Simulation summary

According to HSE, the LaScC (0 1 0) surface [#59] (9.2 Å film) has a work function Φ of 2.65 eV.
According to HISS, the (010) surface of AgBi2Se3Cl [P21/m] (10.2 Å film) has a VBM depth below vacuum of 5.88 eV.
According to GGA-PBEsol, the CoCr2Se4 (0 0 1) surface [#12] (10.9 Å film) (remark: doubtful: the cells may differ in a second way, such as a distortion that only some of them made, so their differences needn't come from the stated change) has an average nearest-neighbour interatomic distance of 2.322 Å and a shortest interatomic contact of 2.234 Å.
At the r²SCAN level, a neutral barium vacancy defect (site 1 of 2) in Ba3InSb2O9 [#164] (45-atom cell) shows a density of states N(E) averaged over approximately E_F ± 0.4 eV of 0.033 states/eV per atom.
According to r²SCAN, the (110) surface of MoCo2Al [Fm-3m] (8.2 Å film) has a work function Φ of 4.82 eV.
At the r²SCAN level, a neutral astatine vacancy defect in Tl3OAt [#194] (30-atom cell) shows a computed maximum gap around the Fermi energy of 1.444 eV and a computed energy gap between occupied and unoccupied states of 0.000 eV.
At the vdW-DF2 level, the Sr2O5I (0 0 1) surface [#5] (11.3 Å film) (remark: doubtful: it includes the strain energy of another functional's geometry) shows a surface energy of 0.61 J m-2.
According to LDA, Ag5Al7 [#6] has a density of states N(E) averaged over approximately E_F ± 0.4 eV of 0.322 states/eV per atom.
At the GGA-PBEsol level, a gallium atom occupying a germanium lattice site in GeSi6C [#160] (1 in 4) shows a density of states N(E) averaged over approximately E_F ± 0.4 eV of 0.123 states/eV per atom.
At the rev-vdW-DF2 level, Ir substituting for Sb (3-fold site) in stibnite Sb2S3 [Pnma] (1 in 24) (remark: doubtful: it includes the strain energy of another functional's geometry) shows a substitutional energy of 0.59 eV.
According to HLE16, an antimony atom occupying a tellurium lattice site in Ba2OTe [#129] (12.5% Sb) has a computed maximum gap around the Fermi energy of 1.345 eV and a computed energy gap between occupied and unoccupied states of 0.970 eV. In the lab, undoped Ba2OTe (P4/nmm) shows an optical gap of 3.0 eV (approximate value).
At the EAM (force field) level, Co4PdNi [#187] shows a C44 of 51.94 GPa, a ν (Hill average) of 0.351, a v_L (polycrystal) of 5.182 km/s, a polycrystalline shear wave velocity of 2.483 km/s and a Debye temperature (elastic) of 364.6 K.
At the PBEsol+DMFT level, D019 Mn3Sn shows a largest screened d-shell local moment in the paramagnetic phase of 3.481 μ_B and a max. instantaneous d moment of 3.640 μ_B.
At the AM05 level, a tin atom occupying an antimony lattice site in RbLi2SbBr6 [#148] (1 in 4) shows a total magnetization of the cell of 0.990 μ_B and a largest single-site spin moment (m_max) of 0.260 μ_B.
At the r²SCAN level, a (100) film of Zr2Ge (about 10 Å thick) shows a work function Φ of 3.67 eV.
According to DD-PBE0, an indium atom occupying a zinc lattice site in Sc2ZnO4 [#227] (1 in 4) has a computed maximum gap around the Fermi energy of 3.589 eV and a computed energy gap between occupied and unoccupied states of 0.000 eV.